{"formula": "Ga3PdAc", "sg": "No. 63", "xc": "r2SCAN meta-GGA", "net magnetization [Bohr magnetons per atom]": 0.0}